Calculated properties

We ran hybrid DFT (HSE06) on an O vacancy holding one H (charge 0; as H on metal; the missing O was bonded to 2 In and 2 Zn; nearest metals Zn at 1.9 Å, In at 2.0 Å, In at 2.5 Å, Zn at 2.8 Å and In at 3.5 Å) in amorphous InGaZnO4 quenched at 270 K/ps (remark: not checked against measurements; a learned potential made the glass) and found that its energy above the average of the two neighbouring charge states (positive values indicate a form that is never stable) is 0.98 eV.
When an O vacancy holding one H (charge 0; as H on metal; the missing O was bonded to 3 Ga; nearest metals Ga at 1.7 Å, Ga at 1.8 Å, Ga at 2.4 Å, Ga at 3.4 Å and Ga at 3.7 Å) in amorphous GaZnO_x (Ga/Zn = 5/1) is calculated with hybrid DFT (HSE06) (remark: not checked against measurements; a learned potential made the glass), the energy above the average of the two neighbouring charge states (positive values indicate a form that is never stable) is 0.89 eV.
We ran hybrid DFT (HSE06) on an O vacancy holding one H (charge 0; as H on metal; the missing O was bonded to 1 In and 2 Ga; nearest metals Ga at 1.8 Å, In at 2.1 Å, Ga at 2.7 Å, Ga at 3.5 Å and Ga at 3.6 Å) in amorphous In-Ga oxide (In:Ga = 1:5) (remark: not checked against measurements; a learned potential made the glass; it may ionize in a larger cell) and found that its energy above the average of the two neighbouring charge states (positive values indicate a form that is never stable) is 0.44 eV.
When an O vacancy (charge +1; the missing O was bonded to 1 In and 2 Ga; nearest metals Ga at 1.8 Å, Ga at 1.8 Å, In at 2.3 Å, Zn at 3.1 Å and Ga at 3.4 Å) in amorphous phase of In-Ga-Zn-O with 1:1:2 cation stoichiometry is calculated with hybrid DFT (HSE06) (remark: not checked against measurements; a learned potential made the glass), the energy above the average of the two neighbouring charge states (positive values indicate a form that is never stable) is 0.97 eV.
We ran hybrid DFT (HSE06) on an O vacancy holding one H (charge 0; as H on metal; the missing O was bonded to 3 Ga; nearest metals Ga at 1.8 Å, Ga at 2.0 Å, Ga at 2.6 Å, Ga at 2.7 Å and Ga at 3.0 Å) in amorphous-phase Ga2O3 (remark: not checked against measurements; a learned potential made the glass; it may ionize in a larger cell) and found that its energy above the average of the two neighbouring charge states (positive values indicate a form that is never stable) is 0.71 eV.
We ran hybrid DFT (HSE06) on an O vacancy (charge +1; the missing O was bonded to 2 Ga and 1 Zn; nearest metals Ga at 1.4 Å, Ga at 1.8 Å, Zn at 2.6 Å, Ga at 3.5 Å and Zn at 3.6 Å) in amorphous Ga-Zn oxide (Ga:Zn = 2:1) (remark: not checked against measurements; a learned potential made the glass) and found that its energy above the average of the two neighbouring charge states (positive values indicate a form that is never stable) is 1.55 eV.
We ran hybrid DFT (HSE06) on an O vacancy holding one H (charge 0; as H on metal; the missing O was bonded to 1 In and 2 Ga; nearest metals In at 2.0 Å, Zn at 2.2 Å, In at 3.1 Å, Ga at 3.2 Å and Ga at 3.2 Å) in amorphous phase of In-Ga-Zn-O with 2:3:1 cation stoichiometry (remark: not checked against measurements; a learned potential made the glass) and found that its energy above the average of the two neighbouring charge states (positive values indicate a form that is never stable) is 0.56 eV.
When an O vacancy holding one H (charge 0; as H on metal; the missing O was bonded to 2 In and 1 Zn; nearest metals In at 2.3 Å, Zn at 2.5 Å, Zn at 2.6 Å, In at 2.7 Å and In at 2.8 Å) in amorphous In-Zn oxide (In:Zn = 1:5) is calculated with hybrid DFT (HSE06) (remark: not checked against measurements; a learned potential made the glass; the structure isn't a minimum in HSE06), the energy above the average of the two neighbouring charge states (positive values indicate a form that is never stable) is 1.48 eV.
We ran hybrid DFT (HSE06) on an O vacancy (charge +1; the missing O was bonded to 3 In; nearest metals In at 2.1 Å, In at 2.3 Å, In at 3.0 Å, Zn at 3.4 Å and Zn at 3.4 Å) in amorphous In-Ga-Zn oxide (In:Ga:Zn = 3:1:2) (remark: not checked against measurements; a learned potential made the glass; it may ionize in a larger cell) and found that its energy above the average of the two neighbouring charge states (positive values indicate a form that is never stable) is 0.73 eV.
We ran hybrid DFT (HSE06) on an O vacancy holding one H (charge 0; as H on metal; the missing O was bonded to 1 In, 1 Ga and 1 Zn; nearest metals Zn at 1.9 Å, In at 2.2 Å, Ga at 2.9 Å, Zn at 3.3 Å and Zn at 3.7 Å) in amorphous phase of In-Ga-Zn-O with 1:3:2 cation stoichiometry (remark: not checked against measurements; a learned potential made the glass) and found that its energy above the average of the two neighbouring charge states (positive values indicate a form that is never stable) is 1.50 eV.
When an O vacancy (charge +1; the missing O was bonded to 2 In and 1 Zn; nearest metals In at 2.0 Å, Zn at 2.1 Å, In at 2.2 Å, In at 3.1 Å and In at 3.3 Å) in amorphous InZnO_x (In/Zn = 1/1) is calculated with hybrid DFT (HSE06) (remark: not checked against measurements; a learned potential made the glass; it may ionize in a larger cell), the energy above the average of the two neighbouring charge states (positive values indicate a form that is never stable) is 0.85 eV.
When an O vacancy (charge +1; the missing O was bonded to 1 In and 3 Ga; nearest metals In at 2.0 Å, Ga at 2.1 Å, Ga at 2.2 Å, Ga at 2.4 Å and Ga at 3.1 Å) in amorphous InGaO_x (In/Ga = 1/2) is calculated with hybrid DFT (HSE06) (remark: not checked against measurements; a learned potential made the glass), the energy above the average of the two neighbouring charge states (positive values indicate a form that is never stable) is 0.78 eV.
We ran hybrid DFT (HSE06) on an O vacancy (charge +1; the missing O was bonded to 2 In, 1 Ga and 1 Zn; nearest metals Ga at 1.8 Å, Zn at 1.9 Å, In at 2.7 Å, In at 2.8 Å and Zn at 3.3 Å) in amorphous phase of In-Ga-Zn-O with 2:1:2 cation stoichiometry (remark: not checked against measurements; a learned potential made the glass) and found that its energy above the average of the two neighbouring charge states (positive values indicate a form that is never stable) is 0.65 eV.